formula	space group	experiment	functional	result
As2 Cr2 Cu1	Immm	-	r2SCAN+rVV10	calculated density 6.86 g/cm^3; energy relative to the most stable decomposition products 36 meV/atom; energy of cohesion 3.84 eV/atom; DOS at EF 0.27 per eV per atom
Cs5 Ge1 H3 N2 O3	Pc	-	r²SCAN	calculated density 4.16 g/cm^3; energy of cohesion 3.32 eV/atom
TiAsO3	C2	-	r2SCAN+U+rVV10	calculated density 4.24 g/cm^3; energy relative to the most stable decomposition products 73 meV/atom; DOS at EF 0.01 per eV per atom
Hf1 V1 Zn2	P4/nmm	-	r²SCAN	calculated density 9.47 g/cm^3; energy relative to the most stable decomposition products 112 meV/atom; energy of cohesion 3.60 eV/atom; DOS at EF 0.53 per eV per atom
O9 Sm4 Sr3	R3	-	r2SCANh	calculated density 6.12 g/cm^3; energy relative to the most stable decomposition products 79 meV/atom
SrYO(BO3)	P-62m	-	r²SCAN	calculated density 4.19 g/cm^3; energy of cohesion 6.60 eV/atom
Mn1 Ti3	Fm-3m	-	r²SCAN	calculated density 4.99 g/cm^3; energy of cohesion 4.38 eV/atom; DOS at EF 0.932 per eV per atom
Ba2 F7 In1	Pnma	-	r²SCAN	calculated density 5.41 g/cm^3; energy relative to the most stable decomposition products 34 meV/atom; energy of cohesion 4.92 eV/atom
C4 Mn5 V7	P4/mmm	-	r²SCAN	calculated density 6.30 g/cm^3; energy of cohesion 5.34 eV/atom; DOS at EF 0.451 per eV per atom
Ca2 O4 Si1	I-42d	Ca2 O4 Si1 (monoclinic (belite), P21/c): density = 3.28 g/cm³	r²SCAN	calculated density 2.86 g/cm^3; energy relative to the most stable decomposition products 57 meV/atom; energy of cohesion 6.16 eV/atom
Be2 Ge1 N2 O1	P-4m2	-	r²SCAN	calculated density 4.42 g/cm^3; energy relative to the most stable decomposition products 46 meV/atom; energy of cohesion 5.44 eV/atom
IrO3	P42/mnm	-	r2SCAN+rVV10	calculated density 8.75 g/cm^3; energy of cohesion 4.66 eV/atom; DOS at EF 0.419 per eV per atom